Formula	Symmetry	System	Theory	Remark	Result
•Ge≡Ge3 defect near the GeO₂/Ge(001) interface	-	1.5 Å into the Ge from interface 2, total charge 0, reaction: Ge-H + HF → Ge-F + H2	r2SCAN + harmonic transition-state theory	one path at one site in one model; the reactants have a lower arrangement; only H's modes are counted; no tunnelling; not checked against measurements	forward H/D kinetic isotope effect at 125 °C 2.6; forward H/D kinetic isotope effect at 400 °C 1.9
HfZrO4	Pc	F on O's site next to W on Hf's site, polar orthorhombic phase, Hf and Zr in alternate (001) planes, charge +1, spin 1, on the O site with 2 Hf and 1 Zr at a mean 2.11 Å, about C1 symmetry, nucleus: Hf with 7 O at 2.05 to 2.26 Å, 3.48 Å from the atom with the most spin	HSE	hardly checked against measurements for such a metal; the isotropic part lacks core polarization	¹⁷⁷Hf principal hyperfine coupling constant (smallest in magnitude) 6.30 MHz; ¹⁷⁷Hf principal hyperfine coupling constant (middle by magnitude) 6.58 MHz; largest-magnitude principal value of the ¹⁷⁷Hf hyperfine tensor 7.46 MHz
V_O defect in the interface region of a-ZrO₂ on a-SiO₂	-	distance to interface 2 = 1.3 Å, in a-ZrO₂, Zr coordination number 3	r²SCAN	one site in one model; a metastable level in HSE06; the defect moves or rebonds away from this site; a nearby site is lower; a lower state of another sort isn't counted; a lower structure may be missing; the same calculation in HSE06 missed its lab check	trap energy ET − EV for the +2/+1 transition, with respect to the a-ZrO₂ valence band 2.92 eV
amorphous Ga-Zn-O with Ga:Zn = 1:2	-	Zn atom (bonded to 3 O and 1 H; to 4 O without the defect; 1.90 Å from the defect) at an O vacancy holding one H (charge +1; as H on metal; the missing O was bonded to 1 Ga and 2 Zn; nearest metals Ga at 1.7 Å, Zn at 2.0 Å, Zn at 2.1 Å, Ga at 3.0 Å and Zn at 3.4 Å)	r²SCAN	such values missed their lab check; a learned potential made the glass	⁶⁷Zn quadrupolar coupling constant C_Q -37.8 MHz; ηQ 0.81
tetragonal P42/nmc Hf₀.₅Zr₀.₅O₂ co-doped with Sc on 3.12% of cation sites and F on 1.56% of anion sites	-	0 GPa, Zr₁₆Hf₁₅ScO₆₃F quasirandom supercell, single configuration	GGA-PBEsol	the same calculation in r2SCAN+rVV10 missed its lab check; functionals disagree widely	average low-frequency dielectric constant at constant strain 68.8; minimum principal static dielectric constant (clamped, constant strain) 19.0; middle principal static relative permittivity at fixed strain 84.9; largest principal static relative permittivity ε^S 102.5
the reaction CH3OH* → CH3* + OH* on Mo(321) precovered with 1.2 PhEt per nm²	-	1.67 nm² cell, PhEt: ethylbenzene	r2SCAN+rVV10//rev-vdW-DF2	the same calculation in rev-vdW-DF2 missed its lab check on clean surfaces' barriers; the clean surface's cell may differ in width	change in transition-state energy from the clean surface, with both energies relative to the gas 0.21 eV
2H-phase MoTe₂ (P63/mmc) with 2% Nb-for-Mo substitution (dopant concentration 2.6×10²⁰ cm⁻³)	-	neutral impurities arranged periodically in the bulk layered host, at the pure host's r2SCAN+rVV10 lattice constants	r2SCAN on r2SCAN+rVV10 geometries	not checked against measurements	(E_VBM − EF)_SOC − (E_VBM − EF)_noSOC for the rigid-band pristine host with the same number of holes -0.013 eV
amorphous oxide with a metal composition of In:Ga:Zn = 2:1:1	-	In atom (bonded to 5 O; 2.69 Å from the defect) at interstitial H (charge +1; as a hydroxyl; nearest metals Zn at 2.6 Å, In at 2.7 Å, In at 3.0 Å, In at 3.0 Å and In at 3.0 Å)	r²SCAN	not checked against measurements; a learned potential made the glass; includes a lasting rearrangement of the glass; without the cell's charged background, about 0.2 eV higher per unit of positive charge; with the core hole its sign may differ	In 1s BE shift (initial state only) vs. mean In BE of the defect-free film 0.03 eV; In 1s binding energy shift without final-state effects, relative to the same atom in the absence of the defect -0.31 eV